First-principles data

At the HSE06 level, LiHf2Cl6 in P-31m (at 1.5 GPa) shows an average volume per atom of 21 Å³ per atom. According to HSE06, ScCsS₂ in #194 (at 0.5 gigapascals) has an average volume per atom of 26 Å³ per atom.